Simulation summary

When open-framework Si (Si24) [Cmcm] (at 600 K) is calculated with r2SCAN, the cubic force at classical thermal amplitudes (% of harmonic) is 21, the percentage share of four-phonon interactions in the scattering of heat-conducting phonons is 13 and the percent of lattice heat conduction due to interband phonon tunneling is 1.